| crystal | symmetry | case | theory | remark | result |
|---|---|---|---|---|---|
| wurtzite GaN | P63mc, No. 186 | Zn–B defect pair (Zn(Ga)–B(Ga)), charge -1, C1 symmetry, atom: the defect's B, with 4 N as neighbours | DFT (r2SCAN) | - | highest single-atom vibrational wavenumber with all other atoms frozen 678 cm^-1; Einstein wavenumber along the intermediate principal axis (all other atoms fixed) 602 cm^-1; Einstein-oscillator wavenumber ν̃_E for one atom vibrating along its axis of smallest force constant in an otherwise rigid lattice 588 cm^-1 |
| Si DB with three O nearest neighbours near the Si(001)/SiO2 interface (model #4) | - | 3.3 Å into the amorphous SiO2 from interface 1, total charge 0, reaction: Si• + H2 → Si-H + H | RPBE | one path at one site in one model; the same calculation in HSE06 missed its lab check | E_IS − E(DB⁰) − E(H2, gas) 0.31 eV; relative energy of the transition state (zero: separated neutral dangling bond and H2 gas molecule) 0.93 eV; reaction energy for infinitely separated reactants and products 0.55 eV |
| the reaction CH3C(CH)CHC(CH3)CH2O* → CH3C(C)CHC(CH3)CH2O* + H* on Ru(10-11) | - | - | RPBE//rev-vdW-DF2 | - | activation energy from the adsorbed reactant 0.43 eV |
| anatase TiO2 with 1 Sc for Ti and 1 interstitial H in 16 formula units | - | lowest arrangement found, stress-free, space group Pm | r2SCAN+rVV10 | not checked against measurements | normalized projection of the VBM onto O atoms 0.97; Ti contribution to the conduction band minimum 0.97 |